- trigonal SrTeWO<sub>6</sub> (space group P3, No. 143), in the unit cell of BaTeWO<sub>6</sub>: HSE06 (remark: doubtful) orientationally averaged effective hole mass (harmonic average) 4.927 m_e
- tetragonal MnRuSe<sub>2</sub> (space group P-4m2, No. 115): LDA net magnetization 0.45 μ_B/atom
- SnMo2S5Te (space group P3m1): HSE06+D3(BJ) (remark: doubtful: it includes the strain energy of another functional's geometry) heat of formation -0.55 eV/atom
- hexagonal ReIr<sub>3</sub> (space group P6<sub>3</sub>/mmc, No. 194): r2SCAN (remark: doubtful) average DOS within approximately ±0.2 eV of the Fermi level 0.773 states/eV per atom
- tetragonal MnPt<sub>3</sub>Ni<sub>4</sub> (space group P4/mmm, No. 123), +0.5% equibiaxial strain in (001): PBEsol (remark: not the ground state) lattice strain perpendicular to the (001) planes -0.796 %
- monoclinic In<sub>4</sub>Se<sub>3</sub>S<sub>2</sub> (space group C2/m, No. 12): HSE06 theoretical band gap E<sub>g</sub> 0.00 eV
- tetragonal RuGa<sub>2</sub> (space group P4/mmm, No. 123): r2SCAN mass per unit volume 8.195 g/cm³, mean NN distance 2.541 Å, a 2.993 Å, lattice parameter c 5.440 Å, ⟨d⟩ from the Ga site to its 5 NNs 2.561 Å
- trigonal Sc<sub>3</sub>Cu<sub>3</sub>SeS<sub>5</sub> (space group P31m, No. 157): r2SCAN average electron effective mass 0.81 m_e
- orthorhombic W<sub>3</sub>MoN<sub>4</sub> (space group Fmm2, No. 42): BLYP (remark: doubtful: it includes the strain energy of another functional's geometry) heat of formation -0.28 eV/atom
- tetragonal InScBi (space group P4/nmm, No. 129), in the unit cell of MgScBi: SCAN average DOS within approximately ±0.2 eV of the Fermi level 0.790 states/eV per atom
- triclinic C<sub>4</sub>H<sub>5</sub>NO<sub>4</sub>S (space group P-1, No. 2): B3LYP theoretical band gap E<sub>g</sub> 5.31 eV
- tetragonal La<sub>5</sub>SbBi<sub>4</sub> (space group I4/m, No. 87), +2% strain applied along the [001] axis: r2SCAN average strain perpendicular to the loading direction -0.221 %
- HfCo2P2 (space group I4/mmm): MACE-MPA-0 (machine-learned potential) (remark: without LO-TO splitting) highest optical phonon frequency at Γ 456 cm^-1
- hexagonal CrN (space group P6<sub>3</sub>/mmc, No. 194), uniaxially strained by -3% along [1-100], zero transverse strain: PBEsol average DOS within approximately ±0.2 eV of the Fermi level 0.631 states/eV per atom, strain energy per atom 15.80 meV/atom, uniaxial stress σ (positive in tension) -22.28 GPa
- tetragonal Sr<sub>2</sub>RhCdN (space group P4/mmm, No. 123): HSE06 average DOS within approximately ±0.2 eV of the Fermi level 0.245 states/eV per atom
- hexagonal ScRhGe (space group P-62m, No. 189), +1.6% strain applied along the [11-20] axis: SevenNet-l3i5 (machine-learned potential) strain energy per atom 1.473 meV/atom, uniaxial stress σ (positive in tension) 1.758 GPa